Within r²SCAN shifted to the HSE06 gap, MgIrTaO6 (P42nm, no. 102) is found to have a calculated onset–gap separation (E_onset − E_gap) of 0.01 eV, an absorption threshold for vertical transitions at α = 10 μm⁻¹ of 1.69 eV, an absorption coefficient at 589 nm from direct transitions of 6.6 per μm and an ideal solar conversion efficiency of a 0.5 micron thick PV cell without phonon-assisted absorption of 29.6 %.
Fr2NbIBr5 (I4mm) was studied in r²SCAN+rVV10 shifted to the HSE06 gap, where its calculated onset–gap separation (E_onset − E_gap) equals 0.34 eV, its absorption threshold for vertical transitions at α = 10 μm⁻¹ equals 1.63 eV, its absorption coefficient at 589 nm from direct transitions equals 0.00 per μm and its ideal solar conversion efficiency of a 0.5 micron thick PV cell without phonon-assisted absorption equals 11.3 %.
GaRhS3 (Pnma, no. 62) was studied in r²SCAN shifted to the HSE06 gap, where its calculated onset–gap separation (E_onset − E_gap) equals 0.17 eV, its absorption threshold for vertical transitions at α = 10 μm⁻¹ equals 3.02 eV, its absorption coefficient at 589 nm from direct transitions equals 0.00 per μm and its ideal solar conversion efficiency of a 0.5 micron thick PV cell without phonon-assisted absorption equals 6.3 %.
BaSn2O3 (C2/c) was studied in r²SCAN shifted to the HSE06 gap, where its calculated onset–gap separation (E_onset − E_gap) equals 0.47 eV, its absorption threshold for vertical transitions at α = 10 μm⁻¹ equals 2.55 eV, its absorption coefficient at 589 nm from direct transitions equals 0.00 per μm and its ideal solar conversion efficiency of a 0.5 micron thick PV cell without phonon-assisted absorption equals 13.7 %.
Within r²SCAN+U+rVV10 shifted to the HSE06 gap, RbCuMnBr6 (C2) is found to have a calculated onset–gap separation (E_onset − E_gap) of 0.09 eV, an absorption threshold for vertical transitions at α = 10 μm⁻¹ of 1.41 eV, an absorption coefficient at 589 nm from direct transitions of 11 per μm and an ideal solar conversion efficiency of a 0.5 micron thick PV cell without phonon-assisted absorption of 30.1 %.
KTlRuCl6 (C2, no. 5) was studied in r²SCAN+rVV10 shifted to the HSE06 gap, where its calculated onset–gap separation (E_onset − E_gap) equals 0.06 eV, its absorption threshold for vertical transitions at α = 10 μm⁻¹ equals 1.74 eV, its absorption coefficient at 589 nm from direct transitions equals 0.016 per μm and its ideal solar conversion efficiency of a 0.5 micron thick PV cell without phonon-assisted absorption equals 22.0 %.
K3Pb2USe6 (C2/m, no. 12) was studied in r²SCAN+rVV10 shifted to the HSE06 gap, where its calculated onset–gap separation (E_onset − E_gap) equals 0.22 eV, its absorption threshold for vertical transitions at α = 10 μm⁻¹ equals 2.62 eV, its absorption coefficient at 589 nm from direct transitions equals 1.3 per μm and its ideal solar conversion efficiency of a 0.5 micron thick PV cell without phonon-assisted absorption equals 18.4 %.
RbUI4 (C2/m, no. 12) was studied in r²SCAN+rVV10 shifted to the HSE06 gap, where its calculated onset–gap separation (E_onset − E_gap) equals 0.02 eV, its absorption threshold for vertical transitions at α = 10 μm⁻¹ equals 3.20 eV, its absorption coefficient at 589 nm from direct transitions equals 0.00 per μm and its ideal solar conversion efficiency of a 0.5 micron thick PV cell without phonon-assisted absorption equals 15.6 %.
LaGdS3 (Pnma, no. 62) was studied in r²SCAN shifted to the HSE06 gap, where its calculated onset–gap separation (E_onset − E_gap) equals 0.78 eV, its absorption threshold for vertical transitions at α = 10 μm⁻¹ equals 3.12 eV, its absorption coefficient at 589 nm from direct transitions equals 0.70 per μm and its ideal solar conversion efficiency of a 0.5 micron thick PV cell without phonon-assisted absorption equals 12.5 %.
Ba4BiAsO (Cmcm, no. 63) was studied in r²SCAN+rVV10 shifted to the HSE06 gap, where its calculated onset–gap separation (E_onset − E_gap) equals 0.04 eV, its absorption threshold for vertical transitions at α = 10 μm⁻¹ equals 2.07 eV, its absorption coefficient at 589 nm from direct transitions equals 11 per μm and its ideal solar conversion efficiency of a 0.5 micron thick PV cell without phonon-assisted absorption equals 31.3 %.
Cs2PbI3Cl (Immm, no. 71) was studied in r²SCAN+rVV10 shifted to the HSE06 gap, where its calculated onset–gap separation (E_onset − E_gap) equals 0.00 eV, its absorption threshold for vertical transitions at α = 10 μm⁻¹ equals 3.14 eV, its absorption coefficient at 589 nm from direct transitions equals 0.00 per μm and its ideal solar conversion efficiency of a 0.5 micron thick PV cell without phonon-assisted absorption equals 12.3 %.
CsScP2Se3S4 (C2, no. 5) was studied in r²SCAN+rVV10 shifted to the HSE06 gap, where its calculated onset–gap separation (E_onset − E_gap) equals 0.10 eV, its absorption threshold for vertical transitions at α = 10 μm⁻¹ equals 3.36 eV, its absorption coefficient at 589 nm from direct transitions equals 0.00 per μm and its ideal solar conversion efficiency of a 0.5 micron thick PV cell without phonon-assisted absorption equals 6.9 %.
Within r²SCAN+rVV10 shifted to the HSE06 gap, ZrSe2 (P63/mmc, no. 194) is found to have a calculated onset–gap separation (E_onset − E_gap) of 0.88 eV, an absorption threshold for vertical transitions at α = 10 μm⁻¹ of 1.87 eV, an absorption coefficient at 589 nm from direct transitions of 17 per μm and an ideal solar conversion efficiency of a 0.5 micron thick PV cell without phonon-assisted absorption of 7.5 %.
Within r²SCAN shifted to the HSE06 gap + spin-orbit coupling, BiCdS2Br (C2/m, no. 12) is found to have a calculated onset–gap separation (E_onset − E_gap) of 0.27 eV, an absorption threshold for vertical transitions at α = 10 μm⁻¹ of 2.68 eV, an absorption coefficient at 589 nm from direct transitions of 0.00 per μm and an ideal solar conversion efficiency of a 0.5 micron thick PV cell without phonon-assisted absorption of 13.6 %.
CmTeI (Pmmn) was studied in r²SCAN+rVV10 shifted to the HSE06 gap, where its calculated onset–gap separation (E_onset − E_gap) equals 0.28 eV, its absorption threshold for vertical transitions at α = 10 μm⁻¹ equals 2.67 eV, its absorption coefficient at 589 nm from direct transitions equals 0.00 per μm and its ideal solar conversion efficiency of a 0.5 micron thick PV cell without phonon-assisted absorption equals 10.3 %.
Cs2LiLuAs2 (Ibam) was studied in r²SCAN+rVV10 shifted to the HSE06 gap, where its calculated onset–gap separation (E_onset − E_gap) equals 0.56 eV, its absorption threshold for vertical transitions at α = 10 μm⁻¹ equals 2.84 eV, its absorption coefficient at 589 nm from direct transitions equals 0.00 per μm and its ideal solar conversion efficiency of a 0.5 micron thick PV cell without phonon-assisted absorption equals 12.7 %.